DFT results

Zr2NbIn in P4/mmm | DFT-PBEsol | DOS within ~0.2 eV of E_F: 0.979 states/eV per atom | Fermi-surface average of v_F: 3.491 10⁵ m/s | polycrystalline shear modulus in the Voigt-Reuss-Hill approximation: 45.80 GPa | E_Hill: 121.3 GPa | elastic stiffness constant C11: 166.4 GPa | elastic stiffness constant C12: 101.2 GPa
HfGa7 in Fm-3m | OFR2 | DOS within ~0.2 eV of E_F: 0.462 states/eV per atom
Au5Tl in Cmmm | DFT-r2SCAN | DOS within ~0.2 eV of E_F: 0.285 states/eV per atom
ZrRuIrSi2 in I-4m2, on the lattice of ZrRuCoSi2 | LAK | DOS within ~0.2 eV of E_F: 0.386 states/eV per atom
BaAl2AuZn in I4mm | MS-B86bl | DOS within ~0.2 eV of E_F: 0.509 states/eV per atom
CaNiGeH in P4/nmm | rev-vdW-DF2 | DOS within ~0.2 eV of E_F: 0.341 states/eV per atom
Ga5N4As in R3m | r2SCAN+SOC | DOS within ~0.2 eV of E_F: 0.095 states/eV per atom
TiCoAl5 in P4/mmm | DFT-PBEsol | DOS within ~0.2 eV of E_F: 0.397 states/eV per atom | polycrystalline shear modulus in the Voigt-Reuss-Hill approximation: 79.77 GPa | E_Hill: 196.1 GPa | elastic stiffness constant C11: 240.5 GPa | elastic stiffness constant C12: 50.51 GPa | elastic stiffness constant C13: 66.03 GPa
ZnAg3 in Pm-3m | HSEsol | DOS within ~0.2 eV of E_F: 0.225 states/eV per atom | Fermi-surface average of v_F: 14.75 10⁵ m/s
Zr2TiAu in P4/mmm, (100)-plane biaxial strain: +1.6%, cell clamped out of plane | DFT-r2SCAN | DOS within ~0.2 eV of E_F: 0.874 states/eV per atom | Fermi-surface average of v_F: 2.494 10⁵ m/s | strain energy per atom: 8.354 meV atom⁻¹ | average in-plane normal stress (+ tensile, − compressive): 4.127 GPa
W3MoRu2 in P4/mmm, lattice fixed to that of Nb3MoRu2 | BLYP+SOC | DOS within ~0.2 eV of E_F: 1.433 states/eV per atom
TiTa2W3 in Amm2 | TPSS | DOS within ~0.2 eV of E_F: 0.940 states/eV per atom